Computed values

AM05+U run on chalcopyrite MgP2Si, Ni_Si center, 1/16 substitution finished: total spin moment per cell = 1.997 μ_B, maximum local spin moment = 0.901 μ_B